DFT results

crystal & symmetry & case & functional & remark & result \\
\hline
ReAu3Cu & C2/c & -2% biaxial strain in the (100) plane & MACE-MPA-0 (machine-learned potential) & - & mean atomic volume 16 A^3/atom \\
Ni6Al5Ge & Cmmm & - & PET-OMat-S (machine-learned potential) & - & G_VRH 63.21 GPa; Young's modulus E in the Hill approximation 167.2 GPa; ν_VRH 0.322; longitudinal wave speed cL in a polycrystal 6.133 km s⁻¹; transverse wave speed cT in a polycrystalline solid 3.140 km s⁻¹; Debye temperature from elastic constants 456.4 K \\
VPO5 & P42/mbc & +1% uniaxial strain along [001] & PBEsol & - & CBM effective mass 2.52 mₑ \\
LaAu2ZnGe & P4/nmm & - & MACE-MPA-0 (machine-learned potential) & without LO-TO splitting & maximum zone-center phonon frequency (no LO-TO splitting) 199 cm^-1 \\
Hf2Mn3Co & R-3m & - & GAM & - & DOS within ~0.2 eV of EF 0.936 states/eV per atom; near-EF spin polarization 40.74 %; maximum spin magnetic moment on a single atom 1.955 μB \\
Mg2Al2S2Se3 & P-3m1 & - & PET-OMAD-S (machine-learned potential) & doubtful: it includes the strain energy of another functional's geometry & formation energy -1.1 eV/atom \\
Pd3Mg & I4/mmm & - & PBEsol & - & Fermi-surface average of vF 2.752 10⁵ m/s \\
In2Ga3P4Sb & Cm & -1.2% uniaxial strain along [010] & GAM & - & CBM effective mass 0.09 mₑ \\
Mg6LaSc & P4/mmm & - & HSE06 & - & computed band gap Eg 0.0 eV \\
Al3SiCP2N & Pm & - & r²SCAN & - & CBM effective mass 0.31 mₑ \\
Na2TeF6 & P-31m & P-31m order with 67% unlike pairs & LDA & - & configurational energy (P312 ordering taken as zero) -25.49 meV atom⁻¹ \\
TiCoSi & Pnma & - & PBEsol & doubtful: two programs disagree under PBEsol & optical constant k at λ = 589 nm 3.480 \\